At the PBEsol ΔSCF on r²SCAN+rVV10 geometries level, an O atom (in HMgO; bonded to H and Mg, and to Zn of the surface) of the adsorbed product of the step O-Mg(C5H5)* + H2O → O-Mg(OH)* + CpH (earlier: MgCp2 binds at O-H and loses Cp as CpH) on amorphous InGaZnO4 with 6.9 OH groups/nm² (adsorption density 0.86 nm⁻²) (remark: not checked against measurements; one small patch, and a learned potential made the glass; the surface is metastable, as it has a lower form; the product may have lower forms) shows a shift in O 1s core ionisation energy relative to oxygen attached to 2 H in H2O gas of -3.80 eV.
At the PBEsol ΔSCF on r²SCAN geometries level, C on O's site next to Zr on Si's site in alpha-quartz SiO2 in P3221 (charge +2, atom: O with 1 C at 1.27 Å and 1 Si at 1.73 Å, 1.3 Å from the defect) (remark: such values missed their lab check; less sure, as charge may have moved towards the hole) shows an O 1s XPS chemical shift relative to the defect-free host of 3.39 eV.